First-principles data

LAK predicts that As2Se3 (space group R-3m) (+3.6% biaxial strain in the (0001) plane) has a calculated smallest direct gap of 0.516 eV. Experiment gives unstrained As2Se3 (phase not stated) a smallest direct gap of 2.0 eV (single crystal, 300 K, optical absorption).
DFT-HSE06 gives Pb4S2SeTe (space group P4mm) (+4.5% uniaxial deformation along [100], cell otherwise fixed) a calculated smallest direct gap of 0.960 eV, an energy relative to the unstrained cell of 14.15 meV/atom and a uniaxial stress, positive in tension of 3.240 GPa.
DFT-r2SCAN predicts that RbMg4P2As (space group P4/mmm) has a calculated smallest direct gap of 1.887 eV.
DFT-PBEsol gives chalcopyrite CuBSe2 (space group I-42d) a calculated smallest direct gap of 1.356 eV.
r2SCAN0 gives Sn4HfS4Se6 (space group P3m1) (lattice fixed to that of Sn4GeS4Se6) a calculated smallest direct gap of 2.680 eV.
GW (G₀W₀@r2SCAN) predicts that MgIn2Se4 (space group I422) has a calculated smallest direct gap of 0.900 eV.
DFT-PBEsol predicts that PbMg4SeTe4 (space group I4/mmm) has a calculated smallest direct gap of 0.777 eV.
evGW@r2SCAN gives stannite Cu2CdSiTe4 a calculated smallest direct gap of 1.200 eV.